compound	system	theory	remark	energy of the molecule beside the bond before it reacts (relative to the free gas and the empty glass) [eV]
non-crystalline Zr2Al2O7	reaction Zr-O + NH3 → Zr-NH2 + H-O of one molecule with one Zr-O bond, at one representative 2.02 Å Zr–O bond, attacked Zr coordinated by 7 O, leaving O by 1 Al and 2 Zr at 106° and 121° to that bond	r2SCAN on r2SCAN+rVV10 geometries	not checked against measurements; a learned potential made the glass; other bonds change too; the search is unsure in glasses with a metal; includes a lasting rearrangement of the glass	3.19
non-crystalline Si4O5N2	reaction Si-N + HBr → Si-Br + H-N of one molecule with one Si-N bond, single reaction site picked for a low TS: breaking bond 1.62 Å, first shell of attacked Si 4 N, first shell of leaving N 2 Si, angle at leaving atom 142°	r2SCAN on r2SCAN+rVV10 geometries	not checked against measurements; a learned potential made the glass	-0.08
Si30B8O72 glass (a borosilicate with cation ratio B:Si = 4:15)	reaction Si-O + HCl → Si-Cl + H-O of one molecule with one Si-O bond, one representative site, d(Si–O) = 1.62 Å, ∠Si–O–Si = 130°, attacked Si bound to 4 O, leaving O to 2 Si	rev-vdW-DF2 on r2SCAN+rVV10 geometries	not checked against measurements; the glass is a bond-switching model	0.70
non-crystalline ZrSiO4	reaction Si-O + H2 → Si-H + H-O of one molecule with one Si-O bond, one representative site, d(Si–O) = 1.64 Å, ∠Si–O–Si = 120°, attacked Si bound to 4 O, leaving O to 2 Si	r2SCAN+rVV10	not checked against measurements; a learned potential made the glass; the search is unsure in glasses with a metal	0.07
non-crystalline TiSi2O6	reaction Si-O + NH3 → Si-NH2 + H-O of one molecule with one Si-O bond, one site selected for a low-lying product, d(Si–O) = 1.61 Å, ∠Si–O–Ti = 159°, attacked Si with 4 O neighbors, leaving O with 1 Si and 1 Ti	r2SCAN+rVV10	not checked against measurements; a learned potential made the glass; other bonds change too; the search is unsure in glasses with a metal; includes a lasting rearrangement of the glass	-0.66
non-crystalline Hf2Si2O5N2	reaction Si-O + HCl → Si-Cl + H-O of one molecule with one Si-O bond, at one 1.6 Å bond picked for a low transition state and for a low product, with the attacked Si bonded to 3 O and 1 N, and the leaving O to 1 Si and 1 Hf at an angle of 137° to the bond	rev-vdW-DF2 on r2SCAN+rVV10 geometries	not checked against measurements; a learned potential made the glass; the search is unsure in glasses with a metal	0.28
amorphous GeSe2	reaction Ge-Se + NH3 → Ge-NH2 + H-Se of one molecule with one Ge-Se bond, at one 2.4 Å bond picked as typical, with the attacked Ge bonded to 4 Se, and the leaving Se to 2 Ge at an angle of 101° to the bond	r2SCAN on r2SCAN+rVV10 geometries	not checked against measurements; a learned potential made the glass	0.60
non-crystalline SiC hydrogenated to 42 at.% H (cell formula Si40C44H60)	reaction Si-H + HBr → Si-Br + H2 of one molecule with one Si-H bond, at one Si–H bond of length 1.49 Å chosen for an energetically low product, with nearest neighbours 1 H and 3 C for the attacked atom and 1 Si for the leaving atom	PBE0-D3(BJ) on r2SCAN+rVV10 geometries	not checked against measurements; the glass is a bond-switching model	0.12
SiO2 glass with six Si atoms per OH group (represented by Si36O75H6)	reaction Si-OH + CH3OH → Si-OCH3 + H2O of one molecule with one Si-OH bond, for cleavage of one typical Si–O bond of length 1.61 Å, Si center bound to 4 O, departing O bound to 1 H and 1 Si, Si–O–H angle 127°	rev-vdW-DF2 on r2SCAN+rVV10 geometries	not checked against measurements; the glass is a bond-switching model	-0.42
amorphous SiOCN with 11% H (modelled as Si40O40N18C10H14)	reaction Si-N + CH3OH → Si-OCH3 + H-N of one molecule with one Si-N bond, at one 1.78 Å bond picked as typical, with the attacked Si bonded to 1 O, 2 N and 1 C, and the leaving N to 3 Si at angles of 109° and 126° to the bond	r2SCAN+rVV10	not checked against measurements; the glass is a bond-switching model	-0.25
non-crystalline TiO2	reaction Ti-O + H2S → Ti-SH + H-O of one molecule with one Ti-O bond, single reaction site picked for a low TS: breaking bond 1.88 Å, first shell of attacked Ti 6 O, first shell of leaving O 3 Ti, angles to the bond at leaving atom 94° and 131°	r2SCAN+rVV10	not checked against measurements; a learned potential made the glass; other bonds change too; the search is unsure in glasses with a metal; includes a lasting rearrangement of the glass	0.25
a-SiOC (9 at.% C, H-free, Si42C10O64 supercell)	reaction Si-C + HBr → Si-Br + H-C of one molecule with one Si-C bond, d(Si–C) = 1.97 Å at one site picked for a low product energy, attacked Si coordination 3 O + 1 C, leaving C coordination 4 Si, ∠ to bond 100°, 110°, 111°	r2SCAN on r2SCAN+rVV10 geometries	not checked against measurements; the glass is a bond-switching model	-0.17
a-Si:H supercell of composition H12Si108 (hydrogen atomic fraction 10%)	reaction Si-Si + CH3OH → Si-OCH3 + H-Si of one molecule with one Si-Si bond, reaction at one typical bond 2.38 Å long, with 4 Si around the attacked silicon and 4 Si around the outgoing one, whose remaining bonds lie 96°, 110° and 131° from the reacting bond	rev-vdW-DF2 on r2SCAN+rVV10 geometries	not checked against measurements; a learned potential made the glass; some cells of the glass have a lower form	-0.04
non-crystalline WO3	reaction W-O + HBr → W-Br + H-O of one molecule with one W-O bond, W–O bond length 1.69 Å (typical site), attacked W coordination 5 O, leaving O coordination 1 W	r2SCAN on r2SCAN+rVV10 geometries	not checked against measurements; a learned potential made the glass; its cells are open ones, with large voids; the search is unsure in glasses with a metal	-0.21
P-doped silica glass (PSG, atomic P/Si = 1/8, Si32P4O74 supercell)	reaction P=O + H2 → P(H)-OH of one molecule with one P=O bond, at one 1.45 Å P=O bond of the attacked PO4 unit, selected for low transition-state energy, the doubly bonded O bound to 1 P	r2SCAN+rVV10	not checked against measurements; the glass is a bond-switching model	0.15
non-crystalline Ta3N5	reaction Ta-N + H2 → Ta-H + H-N of one molecule with one Ta-N bond, for one 2.01 Å Ta–N linkage taken as typical, its attacked Ta having 6 bonds to N and its outgoing N bridging 4 Ta at 87°, 94° and 152° to the linkage	r2SCAN on r2SCAN+rVV10 geometries	not checked against measurements; a learned potential made the glass; the search is unsure in glasses with a metal	0.45